O interstitial in a TiN(001)/amorphous HfO₂/TiN(001) stack with 5.2 additional O per nm², 1.5 Å from the outermost atomic plane of the electrode at interface 1, 8.6×10¹³ cm⁻² | r2SCAN (remark: one site in one model; includes another atom's leaving its site; includes a wider rearrangement of the stack; not checked against measurements) | E^f at E_F of the metal electrode, vs. O₂ molecules -1.84 eV